DFT results

Compound, System, Functional, Remark, Result
polar orthorhombic (Pca21) Hf0.5Zr0.5O2 with La on 3.12% of the cation sites and F on 1.56% of the anion sites, "stress-free, one quasi-random Zr16Hf15LaO63F cell, uniform polarization reversal with the polar and spacer layers swapping roles", PBEsol, not checked against measurements; another path to the same state is lower, ΔEsw (switching barrier) 89.9 meV per formula unit
wurtzite AlN with Sr on 4.17% of the cation sites and Hf on 4.17% of the cation sites, "stress-free, one quasi-random Al44Sr2Hf2N48 cell, lowest unconstrained path found for polarization reversal in 48 formula units", PBEsol, not checked against measurements, ΔEsw (switching barrier) 75.6 meV per formula unit
lanthanum- and cerium-doped Pca2_1 Hf₀.₅Zr₀.₅O₂ with the two dopants on 6.25% and 3.12% of the cation sites respectively and 1.56% of the O sites vacant for charge compensation, "zero stress, single Zr₁₅Hf₁₄La₂CeO₆₃ SQS cell, homogeneous polarization switching with polar and spacer layers interchanged", HSE06 on r2SCAN+rVV10 geometries, not checked against measurements, ΔEsw (switching barrier) 41.2 meV per formula unit
Pca2₁ HfO₂ with Y on 6.25% and V on 6.25% of the cation sites, "no applied stress, one quasirandom Hf₂₈Y₂V₂O₆₄ supercell, single-domain homogeneous reversal by way of the T phase (P4_2/nmc)", r2SCAN, not checked against measurements; the tetragonal structure is distorted, "ΔEsw (switching barrier) 21.9 meV per formula unit; energy of the switched state referenced to the as-built state, dopants staying on the same sites -6.0 meV per formula unit; Ps = ΔP/2 along the c axis 39.8 μC/cm²"
Pca2₁ ZrO₂, "(011) orientation, -2% biaxial strain, uniform P reversal, +P → tetragonal → -P", PBEsol, not checked against measurements, ΔEsw (switching barrier) 35.0 meV per formula unit; Ps = ΔP/2 along the c axis 58.4 μC/cm²
Sr-Sn co-doped wurtzite AlN with 8.33% Sr and 8.33% Sn on the cation sites, "stress-free, one Al₄₀Sr₄Sn₄N₄₈ SQS, homogeneous ferroelectric reversal along the path through the layered-hexagonal nonpolar reference", r2SCAN, not checked against measurements, "ΔEsw (switching barrier) 317.3 meV per formula unit; energy of the switched state referenced to the as-built state, dopants staying on the same sites 12.1 meV per formula unit; Ps = ΔP/2 along the c axis 126.3 μC/cm²"
Zn-Sn co-doped wurtzite GaN with 16.7% Zn and 16.7% Sn on the cation sites, "cell relaxed to zero stress, single Ga₃₂Zn₈Sn₈N₄₈ SQS, lowest-energy polarization inversion path found with no imposed uniformity, 48 f.u.", HSE06 on r2SCAN+rVV10 geometries, not checked against measurements, ΔEsw (switching barrier) 89.3 meV per formula unit
Si-doped wurtzite AlN with Si on 6.25% of cation sites and charge-compensating vacancies on 2.08% of cation sites, "(0001) film, in-plane biaxial strain 0%, a single quasi-random Al₄₄Si₃N₄₈ configuration, best (lowest) unconstrained path found for reversing P in 48 f.u.", LDA, not checked against measurements, ΔEsw (switching barrier) 73.1 meV per formula unit
wurtzite Zn0.67Mg0.33O with Na on 8.33% of the cation sites and compensating vacancies on 4.17% of the O sites, "stress-free, one quasi-random Zn28Mg16Na4O46 cell, lowest unconstrained path found for polarization reversal in 48 formula units", HSE06 on r2SCAN+rVV10 geometries, not checked against measurements, ΔEsw (switching barrier) 58.3 meV per formula unit
"wurtzite-phase AlN in which 25% of the cations are replaced by magnesium and 25% by zirconium, with the substituents filling entire cation columns along the polar axis", "stress: 0, cell: Al₂₄Mg₁₂Zr₁₂N₄₈, polarization switching: homogeneous, path: via layered hexagonal", r2SCAN+rVV10, not checked against measurements, "ΔEsw (switching barrier) 66.0 meV per formula unit; energy of the switched state referenced to the as-built state, dopants staying on the same sites -1.8 meV per formula unit; Ps = ΔP/2 along the c axis 92.9 μC/cm²"
polar orthorhombic (Pca21) Hf0.75Zr0.25O2 with Al on 6.25% of the cation sites and compensating vacancies on 1.56% of the O sites, "stress-free, one quasi-random Hf23Zr7Al2O63 cell, uniform polarization reversal with the polar and spacer layers swapping roles", r2SCAN, not checked against measurements, "ΔEsw (switching barrier) 44.9 meV per formula unit; energy of the switched state referenced to the as-built state, dopants staying on the same sites 21.5 meV per formula unit; Ps = ΔP/2 along the c axis 40.2 μC/cm²"
Be-doped polar orthorhombic ZrO₂ (Pca2₁) with Be on 3.12% of cation sites and charge-compensating vacancies on 1.56% of O sites, "(111) film, in-plane biaxial strain -2%, a single quasi-random Zr₃₁BeO₆₃ configuration, best (lowest) unconstrained path found for reversing P in 32 f.u.", LDA, not checked against measurements; the path passes a structure below both polar states, ΔEsw (switching barrier) 14.5 meV per formula unit
Pca2₁ Hf₀.₅Zr₀.₅O₂ with Ga on 3.12% and P on 3.12% of the cation sites, "zero stress, single Hf₁₅Zr₁₅GaPO₆₄ SQS cell, homogeneous polarization switching with polar and spacer layers interchanged", r2SCAN+rVV10, not checked against measurements; another path to the same state is lower, ΔEsw (switching barrier) 73.4 meV per formula unit
"wz-AlN with O impurities on 6.25% of anion lattice sites, compensated by vacancies on 2.08% of cation lattice sites", "(0001) film at +3% biaxial strain, Al47N45O3 cell, lowest unconstrained path found for polarization reversal in 48 formula units", r2SCAN+rVV10, not checked against measurements, ΔEsw (switching barrier) 70.8 meV per formula unit
Gd-doped polar orthorhombic HfO₂ (Pca2₁) with Gd on 6.25% of cation sites and charge-compensating vacancies on 1.56% of O sites, "(111) film with εxx = εyy = +2% in the film plane, one Hf₃₀Gd₂O₆₃ SQS supercell, all polar units switched together via the tetragonal phase", LDA, "not checked against measurements; the tetragonal structure is no minimum here, so the path may pass by others", "ΔEsw (switching barrier) 49.7 meV per formula unit; energy of the switched state referenced to the as-built state, dopants staying on the same sites 16.5 meV per formula unit; Ps = ΔP/2 along the c axis 46.9 μC/cm²"
Y-doped wurtzite ZnO with Y on 8.33% of cation sites and charge-compensating vacancies on 4.17% of cation sites, "stress-free, one Zn₄₂Y₄O₄₈ SQS, homogeneous ferroelectric reversal along the path through the layered-hexagonal nonpolar reference", r2SCAN+rVV10, not checked against measurements, "ΔEsw (switching barrier) 110.6 meV per formula unit; energy of the switched state referenced to the as-built state, dopants staying on the same sites 0.3 meV per formula unit"
wurtzite ZnO with Ca on 25% of the cation sites, "(0001) film at 0% biaxial strain, one quasi-random Zn36Ca12O48 cell, lowest unconstrained path found for polarization reversal in 48 formula units", PBEsol, not checked against measurements, ΔEsw (switching barrier) 40.3 meV per formula unit
"Ca,O-codoped wurtzite Al₀.₇₅Sc₀.₂₅N with 2.08% of the cation sites occupied by Ca and 2.08% of the anion sites by O", "cell relaxed to zero stress, single Al₃₅Sc₁₂CaN₄₇O SQS, lowest-energy polarization inversion path found with no imposed uniformity, 48 f.u.", r2SCAN+rVV10, not checked against measurements, ΔEsw (switching barrier) 77.9 meV per formula unit
Sc-doped polar orthorhombic HfO₂ (Pca2₁) with Sc on 6.25% of cation sites and charge-compensating vacancies on 1.56% of O sites, "(111) film, in-plane biaxial strain +3%, a single quasi-random Hf₃₀Sc₂O₆₃ configuration, best (lowest) unconstrained path found for reversing P in 32 f.u.", r2SCAN+rVV10, not checked against measurements; the saddle is unconfirmed, ΔEsw (switching barrier) 22.9 meV per formula unit
Pca2₁ ZrO₂ with Ca on 6.25% and Nb on 12.5% of the cation sites, "zero stress, single Zr₂₆Nb₄Ca₂O₆₄ SQS cell, homogeneous polarization switching with polar and spacer layers interchanged", PBEsol, not checked against measurements, "ΔEsw (switching barrier) 38.0 meV per formula unit; energy of the switched state referenced to the as-built state, dopants staying on the same sites 4.6 meV per formula unit; Ps = ΔP/2 along the c axis 52.9 μC/cm²"
"Hf₀.₅Zr₀.₅O₂ (polar orthorhombic, No. 29) doped with Y on 6.25% of cation sites and H on 3.12% of anion sites", "zero stress, single Hf₁₅Zr₁₅Y₂O₆₂H₂ SQS, homogeneous polarization switching via Pbcm, O ions crossing the cation planes", PBEsol, not checked against measurements, "ΔEsw (switching barrier) 145.0 meV per formula unit; energy of the switched state referenced to the as-built state, dopants staying on the same sites 1.0 meV per formula unit; Ps = ΔP/2 along the c axis 65.9 μC/cm²"
aluminum- and gadolinium-doped Pca2_1 Hf₀.₅Zr₀.₅O₂ with the two dopants on 3.12% and 3.12% of the cation sites respectively and 1.56% of the O sites vacant for charge compensation, "zero stress, single Hf₁₅Zr₁₅AlGdO₆₃ SQS cell, homogeneous polarization switching with polar and spacer layers interchanged", r2SCAN+rVV10, not checked against measurements; the band's highest image may be no saddle; another path to the same state is lower, ΔEsw (switching barrier) 89.7 meV per formula unit
wurtzite AlN with Be on 8.33% of the cation sites and Zr on 8.33% of the cation sites, "stress-free, one quasi-random Al40Be4Zr4N48 cell, lowest unconstrained path found for polarization reversal in 48 formula units", LDA, not checked against measurements, ΔEsw (switching barrier) 75.3 meV per formula unit
"ZrO₂ (polar orthorhombic, No. 29) doped with Al on 6.25% of cation sites and H on 3.12% of anion sites", "zero stress, single Zr₃₀Al₂O₆₂H₂ SQS, homogeneous polarization switching via Pbcm, O ions crossing the cation planes", r2SCAN+rVV10, not checked against measurements, "ΔEsw (switching barrier) 135.3 meV per formula unit; energy of the switched state referenced to the as-built state, dopants staying on the same sites 35.5 meV per formula unit; Ps = ΔP/2 along the c axis 73.4 μC/cm²"